Compound, Space group, Case, Theory, Result
Mg2ZnCdSe4, Cm, +1% biaxial strain in the (010) plane, SOGGA, energy relative to the unstrained structure 1.230 meV/atom; ⟨σ∥⟩ (tension positive) 0.844 GPa
zirconium monotelluride (ZrTe), P4/nmm, -1.2% (001) biaxial strain, optB88-vdW, energy relative to the unstrained structure 4.563 meV/atom; ⟨σ∥⟩ (tension positive) -2.217 GPa
ordered chalcopyrite zinc tin phosphide, -, "ε_[110] = +3%, uniaxial", PET-OMat-S (machine-learned potential), energy relative to the unstrained structure 6.199 meV/atom; axial stress under uniaxial loading (tensile positive) 2.822 GPa
calcium magnesium phosphide CaMg5P4, P-3m1, +2.4% (0001) biaxial strain, vdW-DF3-opt2, energy relative to the unstrained structure 10.10 meV/atom; ⟨σ∥⟩ (tension positive) 3.187 GPa
Ga4InP4Sb, R3m, [11-20]–[1-100] shear strain: +2.25%, PET-MAD-S 1.6 (machine-learned potential), energy relative to the unstrained structure 1.514 meV/atom; τ_shear 0.943 GPa
InAl2N3, P3m1, +2% uniaxial strain along [0001], WC, energy relative to the unstrained structure 4.965 meV/atom; axial stress under uniaxial loading (tensile positive) 6.764 GPa
B2 CoGa, Pm-3m, +1% uniaxial strain along [001], r2SCAN, energy relative to the unstrained structure 0.439 meV/atom; axial stress under uniaxial loading (tensile positive) 0.990 GPa
GaIn4P3Sb2, R3m, +0.8% (11-20) biaxial strain, PET-OMAD-S (machine-learned potential), energy relative to the unstrained structure 1.067 meV/atom; ⟨σ∥⟩ (tension positive) 0.756 GPa
cesium rubidium tin oxide CsRbSn2O3, R-3m, "-2.4% equibiaxial strain in (10-10), other strain components zero", PBEsol, energy relative to the unstrained structure 5.559 meV/atom; ⟨σ∥⟩ (tension positive) -1.613 GPa
Nb-Cr compound Nb5Cr, Cmmm, "-3.6% equibiaxial strain in (010), other strain components zero", r2SCAN, energy relative to the unstrained structure 55.95 meV/atom; ⟨σ∥⟩ (tension positive) -15.67 GPa
aluminum monotelluride (AlTe), Fm-3m, "+1.5% strain along [001], no Poisson relaxation", PET-OMAD-S (machine-learned potential), energy relative to the unstrained structure 1.784 meV/atom; axial stress under uniaxial loading (tensile positive) 1.497 GPa
strontium calcium oxide Sr2CaO3, P-3m1, "+1% equibiaxial strain in (0001), other strain components zero", rigid-ion Morse (force field), energy relative to the unstrained structure 1.900 meV/atom; ⟨σ∥⟩ (tension positive) 1.880 GPa